compound & functional & remark & v$_L$ [km/s] & shear wave velocity [km/s] \\
\hline
a-B-Si-O-N (cation ratio B:Si = 50:50, N/(N+O) = 0.1) & r²SCAN+rVV10 & a learned potential made the glass; the cells have voids & 4.98 & 2.93 \\